DFT results

LaNa<sub>2</sub>BiS<sub>4</sub> [No. 10]; r²SCAN; mean bond length between the Na site and its 6 nearest neighbours: 2.953 Å
Na<sub>6</sub>H<sub>4</sub>ClF [No. 12]; HSE; mean bond length between the Na site and its 6 nearest neighbours: 2.490 Å